Q: What does DFT-r2SCAN give for the HfAs(010) surface (Cmcm) (remark: on (010))?
A: The energy barrier for dissociating gaseous CO on the surface (r²SCAN) is 0.00 eV.